* C6H4Br5Mo2S4 (R-3, no. 148): r2SCAN+rVV10 electrons per atom (filled shells, Mo 4d) 5.1, band centre from the valence band top (filled shells, Mo 4d) -2.92 eV, electrons per atom (filled shells, C 2p) 3.1, electrons per atom (filled shells, H 1s) 0.6, band centre from the valence band top (filled shells, H 1s) -7.81 eV, electrons per atom (filled shells, S 3p) 3.8
* YUS4 (yttrium uranium sulfide) (C2/m, no. 12): r2SCAN+rVV10 electrons per atom (filled shells, Y 4d) 1.7, electrons per atom (filled shells, U 6d) 2.6, electrons per atom (filled shells, U 5f) 2.8, band centre from the valence band top (filled shells, U 5f) -0.87 eV, electrons per atom (filled shells, S 3p) 4.4, band centre from the valence band top (filled shells, S 3p) -1.97 eV
* La6Sn2AsTe3 (C2/m, no. 12): r2SCAN+rVV10 electrons per atom (filled shells, La 5d) 2.0, electrons per atom (filled shells, La 4f) 0.1, band centre from the Fermi level (filled shells, La 4f) -1.82 eV, electrons per atom (filled shells, Sn 5s) 1.3, band centre from the Fermi level (filled shells, Sn 5s) -6.72 eV, electrons per atom (filled shells, Sn 5p) 3.0
* SrW2Si2C (P4/mmm): r²SCAN electrons per atom (filled shells, W 5d) 5.1, band centre from the Fermi level (filled shells, W 5d) -3.30 eV, electrons per atom (filled shells, Si 3p) 3.0, band centre from the Fermi level (filled shells, Si 3p) -3.51 eV, electrons per atom (filled shells, C 2p) 3.3, band centre from the Fermi level (filled shells, C 2p) -4.56 eV
* intermetallic Hf2Zr3Ni2 (C2/m, no. 12): r²SCAN electrons per atom (filled shells, Hf 5d) 3.0, band centre from the Fermi level (filled shells, Hf 5d) -1.68 eV, electrons per atom (filled shells, Zr 4d) 3.2, band centre from the Fermi level (filled shells, Zr 4d) -1.84 eV, electrons per atom (filled shells, Ni 3d) 8.8, band centre from the Fermi level (filled shells, Ni 3d) -2.62 eV
* intermetallic BaAu2Zn3 (P6/mmm, no. 191): r²SCAN electrons per atom (filled shells, Ba 5p) 6.0, band centre from the Fermi level (filled shells, Ba 5p) -13.70 eV, electrons per atom (filled shells, Au 5d) 9.8, band centre from the Fermi level (filled shells, Au 5d) -4.87 eV, electrons per atom (filled shells, Zn 3d) 10, band centre from the Fermi level (filled shells, Zn 3d) -7.60 eV
* K3DySi2O7 (P6_3/mcm, no. 193): r²SCAN electrons per atom (filled shells, O 2p) 5.2, band centre from the valence band top (filled shells, O 2p) -2.12 eV
* intermetallic CaLa2Bi9 (P4/mmm, no. 123): r2SCAN+rVV10 electrons per atom (filled shells, La 5d) 2.1, electrons per atom (filled shells, La 4f) 0.2, band centre from the Fermi level (filled shells, La 4f) -1.13 eV, electrons per atom (filled shells, Bi 6s) 1.8, band centre from the Fermi level (filled shells, Bi 6s) -10.94 eV, electrons per atom (filled shells, Bi 6p) 3.3
* Ni9InSi2 (nickel indium silicide) (P4/mmm, no. 123): r²SCAN electrons per atom (filled shells, Ni 3d) 8.9, band centre from the Fermi level (filled shells, Ni 3d) -1.99 eV, electrons per atom (filled shells, In 5s) 1.3, band centre from the Fermi level (filled shells, In 5s) -6.67 eV, electrons per atom (filled shells, In 5p) 2.4, band centre from the Fermi level (filled shells, In 5p) -4.15 eV
* YRhGa3Ge (yttrium rhodium gallium germanide) (I4mm, no. 107): r²SCAN electrons per atom (filled shells, Ga 4p) 2.0, band centre from the Fermi level (filled shells, Ga 4p) -3.83 eV, electrons per atom (filled shells, Ge 4s) 1.3, band centre from the Fermi level (filled shells, Ge 4s) -8.75 eV, electrons per atom (filled shells, Ge 4p) 2.8, band centre from the Fermi level (filled shells, Ge 4p) -3.25 eV
* TaZnGaAl (I-4m2): r²SCAN electrons per atom (filled shells, Ga 4p) 2.6, band centre from the Fermi level (filled shells, Ga 4p) -3.38 eV, electrons per atom (filled shells, Al 3p) 2.2, band centre from the Fermi level (filled shells, Al 3p) -3.99 eV
* Tl2CeI4Br2 (C2/m, no. 12): r2SCAN+rVV10 electrons per atom (filled shells, I 5p) 5.2, band centre from the valence band top (filled shells, I 5p) -1.23 eV, electrons per atom (filled shells, Br 4p) 5.3, band centre from the valence band top (filled shells, Br 4p) -1.78 eV
* Cs2LiTiSb2 (Ibam): r2SCAN+rVV10 electrons per atom (filled shells, Sb 5p) 4.4, band centre from the valence band top (filled shells, Sb 5p) -1.61 eV
* K3RhO4 (potassium rhodium oxide) (P-1, no. 2): r²SCAN electrons per atom (filled shells, K 3p) 5.9, band centre from the valence band top (filled shells, K 3p) -13.45 eV, electrons per atom (filled shells, Rh 4d) 6.7, band centre from the valence band top (filled shells, Rh 4d) -4.37 eV, electrons per atom (filled shells, O 2p) 5.0, band centre from the valence band top (filled shells, O 2p) -3.15 eV
* LaNiRhSb2 (lanthanum nickel rhodium antimonide) (P4/nmm, no. 129): r²SCAN electrons per atom (filled shells, Rh 4d) 8.4, band centre from the Fermi level (filled shells, Rh 4d) -2.61 eV, electrons per atom (filled shells, Sb 5s) 1.5, band centre from the Fermi level (filled shells, Sb 5s) -10.08 eV, electrons per atom (filled shells, Sb 5p) 3.4, band centre from the Fermi level (filled shells, Sb 5p) -3.83 eV
* Na2Mo3Te3O16 (C2, no. 5): r²SCAN electrons per atom (filled shells, Mo 4d) 3.4, band centre from the valence band top (filled shells, Mo 4d) -4.45 eV, electrons per atom (filled shells, Te 5s) 1.4, band centre from the valence band top (filled shells, Te 5s) -8.08 eV, electrons per atom (filled shells, Te 5p) 1.8, band centre from the valence band top (filled shells, Te 5p) -4.45 eV